Calculated properties

According to HISS, Mg_Ga + H near the interface of amorphous Al₂O₃ on amorphous InGaZnO₄ (2.3 Å into the amorphous InGaZnO4 from interface 1) (remark: one site in one model; includes a wider rearrangement of the stack; not checked against measurements) has a passivation reaction energy (negative if exothermic) exchanging atoms with H2 molecules (Fermi level at mid-gap of amorphous InGaZnO4) of -2.26 eV.

At the HISS level, an O vacancy with added H near the interface of amorphous SiO2 on amorphous InGaZnO4 (model 2) (1.2 Å into the amorphous InGaZnO4 from interface 1) (remark: one site in one model; the defect moves or rebonds away from this site; a nearby site is lower; a lower structure may be missing; the passivant doesn't stay bonded at the defect; an unsure charge correction; its depth differs with its charge; not checked against measurements) shows a passivation reaction energy (negative if exothermic) exchanging atoms with H2 molecules (Fermi level at mid-gap of amorphous InGaZnO4) of -2.67 eV.